First-principles data

Formula	Symmetry	System	Theory	Remark	Result
zinc blende gallium monophosphide	F-43m	O-Mg pair (OP–MgGa), charge -2, atom: Mg with 1 O at 1.98 Å, 3 P at 2.58 to 2.63 Å and 1 Ga at 2.88 Å, part of the defect	HSE06 ΔSCF on r2SCAN geometries	such values missed their lab check, which had only other elements; one k-point can split like atoms by about 0.3 eV; the frozen core may make Mg's shifts 10 to 20% too large	core-level Mg 2p binding-energy shift (relative to Mg on Ga's site at charge -1) 0.23 eV
zinc blende gallium monoarsenide	F-43m	N-Mg pair (NAs–MgGa), charge -1, atom: Mg with 1 N at 2.12 Å and 3 As at 2.62 Å, part of the defect	r2SCAN ΔSCF	such values missed their lab check, which had only other elements; one k-point can split like atoms by about 0.3 eV; the frozen core may make Mg's shifts 10 to 20% too large	core-level Mg 2p binding-energy shift (relative to Mg on Ga's site at charge -1) 0.65 eV; initial-state part of the Mg 2p shift (relative to Mg on Ga's site at charge -1) 0.47 eV; final-state (screening) part of the Mg 2p shift (relative to Mg on Ga's site at charge -1) 0.18 eV